First-principles data

- Ge₂Si in C2/m, monoclinic, +0.5% (001) biaxial strain: Tersoff (force field) frequency of the lowest Γ-point optical mode (negative values denote imaginary frequencies) 141.4 cm⁻¹
- 2H-WSe₂ in P6₃/mmc, hexagonal, under 6 GPa pressure: GFN1-xTB (tight binding) frequency of the lowest Γ-point optical mode (negative values denote imaginary frequencies) 39.79 cm⁻¹
- Pb2SiC in Cm: MACE-MPA-0 (machine-learned potential) frequency of the lowest Γ-point optical mode (negative values denote imaginary frequencies) 29.09 cm⁻¹
- Al₂NP in P3m1, trigonal: LDA frequency of the lowest Γ-point optical mode (negative values denote imaginary frequencies) 146.7 cm⁻¹
- ZrSnS₄ in P3̄m1, trigonal: PET-OMAD-S+D3(BJ) (machine-learned potential) frequency of the lowest Γ-point optical mode (negative values denote imaginary frequencies) 38.88 cm⁻¹
- PbGaTa₆ in Pm3̄, cubic: PET-OMat-S (machine-learned potential) frequency of the lowest Γ-point optical mode (negative values denote imaginary frequencies) 52.72 cm⁻¹
- Li₂Ag₂OI₂ in I4/mmm, tetragonal: SevenNet-0 (machine-learned potential) frequency of the lowest Γ-point optical mode (negative values denote imaginary frequencies) -42.88 cm⁻¹
- KAlTe2 in I4/mcm, +2% biaxial strain in the (001) plane: PBEsol frequency of the lowest Γ-point optical mode (negative values denote imaginary frequencies) 56.00 cm⁻¹, one-third of the trace of the high-frequency dielectric tensor 6.417, orientationally averaged refractive index in the long-wavelength limit 2.533
- RuCuAl4 in P4/mmm: PET-OMAD-S (machine-learned potential) frequency of the lowest Γ-point optical mode (negative values denote imaginary frequencies) 114.7 cm⁻¹
- ScBiO4 in I-4: PBEsol frequency of the lowest Γ-point optical mode (negative values denote imaginary frequencies) 70.25 cm⁻¹
- LiBr, two-dimensional structure, both in-plane lattice constants changed by +3.2%: PBE+D4 frequency of the lowest Γ-point optical mode (negative values denote imaginary frequencies) 64.39 cm⁻¹
- ordered Cd₀.₅Zn₀.₅Se₀.₅Te₀.₅ in Pmm2, orthorhombic, +2% equibiaxial strain in (001), other strain components zero: Stillinger-Weber (force field) frequency of the lowest Γ-point optical mode (negative values denote imaginary frequencies) 96.04 cm⁻¹
- MnSe in P6₃/mmc, hexagonal: r²SCAN frequency of the lowest Γ-point optical mode (negative values denote imaginary frequencies) 94.37 cm⁻¹
- L21 Zn₂CuAu: PET-MAD-S 1.6 (machine-learned potential) frequency of the lowest Γ-point optical mode (negative values denote imaginary frequencies) 99.41 cm⁻¹
- W₃TaSi₃Ge in Pmm2, orthorhombic: PET-MAD-S 1.6 (machine-learned potential) frequency of the lowest Γ-point optical mode (negative values denote imaginary frequencies) 53.97 cm⁻¹
- ordered Ta₀.₅Nb₀.₅C in P3m1, trigonal: MACE-MPA-0 (machine-learned potential) frequency of the lowest Γ-point optical mode (negative values denote imaginary frequencies) 66.27 cm⁻¹